First-principles data

We ran LAK on HgZnSe2 (P3m1) and found that its hole effective mass (harmonic mean over directions) is 0.134 m_0.
When orthorhombic tridymite (silica) (C2221) is calculated with PBE+D3 (remark: doubtful), the hole effective mass (harmonic mean over directions) is 2.424 m_0.
We ran LDA on tetragonal lead titanate and found that its hole effective mass (harmonic mean over directions) is 0.445 m_0.
When CGeSi2 (I-42d) (+1% biaxial strain in the (001) plane) is calculated with r²SCAN, the hole effective mass (harmonic mean over directions) is 0.486 m_0, the strain-induced change in total energy is 2.297 meV per atom and the average in-plane stress (tensile positive) is 2.493 GPa.
We ran SCAN on F6NaTlZn2 (Pmm2) (at 7.5 GPa) (remark: doubtful) and found that its hole effective mass (harmonic mean over directions) is 1.232 m_0.
We ran GGA-PBE on BGaN4Sc2 (Pm) (on the lattice of GaAl2BN4) and found that its hole effective mass (harmonic mean over directions) is 1.337 m_0.
We ran PBE+D3(BJ) on TiSiS4 (P-4m2) and found that its hole effective mass (harmonic mean over directions) is 1.053 m_0, its Voigt–Reuss–Hill shear modulus is 16.74 GPa, its Young's modulus (Voigt–Reuss–Hill average) is 42.36 GPa, its stiffness matrix element C11 is 121.9 GPa and its stiffness matrix element C12 is -1.99 GPa.
We ran r²SCAN+rVV10 on Mo3Te8W (P-6m2) (+1% uniaxial strain along [1-100]) (remark: doubtful) and found that its hole effective mass (harmonic mean over directions) is 1.394 m_0.
We ran LDA on Cs4S3SnTe (Imm2) (Cm order with 33% unlike pairs) (remark: doubtful) and found that its hole effective mass (harmonic mean over directions) is 2.078 m_0.
When InGaAlP3 (Imm2) is calculated with LDA, the hole effective mass (harmonic mean over directions) is 0.225 m_0.
We ran GGA-PBE on Al4O8SnZn (C2/m) (remark: doubtful) and found that its hole effective mass (harmonic mean over directions) is 1.385 m_0.
We ran r²SCAN on a 2D sheet of gallium telluride (+2% biaxial strain in its plane) and found that its hole effective mass (harmonic mean over directions) is 1.465 m_0, its strain-induced change in total energy is 6.974 meV per atom and its mean normal membrane stress (tension positive) is 1.502 N/m.
We ran LDA on BGaP2 (R3m) (remark: doubtful: the gap is so narrow that the bands may be inverted) and found that its hole effective mass (harmonic mean over directions) is 0.254 m_0.
When LuAP (C2/m) (at 6 GPa) is calculated with GGA-PBE (remark: doubtful), the hole effective mass (harmonic mean over directions) is 1.281 m_0.
We ran LDA on Al2N5Sc2Y (R3m) (at 3 GPa) (remark: doubtful: the gap is so narrow that the bands may be inverted) and found that its hole effective mass (harmonic mean over directions) is 0.430 m_0.
We ran GLLB-SC on CdSe4Zn3 (P-43m) and found that its hole effective mass (harmonic mean over directions) is 0.270 m_0.
When alpha-sodium aluminate is calculated with PW91 (remark: doubtful), the hole effective mass (harmonic mean over directions) is 2.244 m_0.
We ran r²SCAN+D3(BJ) on HfS8Sn2Zr (Pm) and found that its hole effective mass (harmonic mean over directions) is 0.619 m_0.
We ran GGA-PBE on Bi2FeO6Sc (R3) (+2% biaxial strain in the (0001) plane, other dimensions held) and found that its hole effective mass (harmonic mean over directions) is 3.061 m_0, its largest single-site spin moment (m_max) is 3.925 Bohr magnetons, its strain-induced change in total energy is 8.203 meV per atom and its average in-plane stress (tensile positive) is 4.826 GPa.
When lead bromide (R-3m) is calculated with LDA (remark: doubtful), the hole effective mass (harmonic mean over directions) is 0.934 m_0.
When Sc3InN4 (I4/mmm) is calculated with SCAN, the hole effective mass (harmonic mean over directions) is 0.497 m_0.
We ran GGA-PBE on magnesium silicon arsenide (Pna21) and found that its hole effective mass (harmonic mean over directions) is 0.274 m_0.
When PbAl2ZrO6 (I-42m) is calculated with GGA-PBE, the hole effective mass (harmonic mean over directions) is 0.753 m_0.
We ran LDA on Mg4CdZnO6 (P2/m) (remark: doubtful) and found that its hole effective mass (harmonic mean over directions) is 1.127 m_0.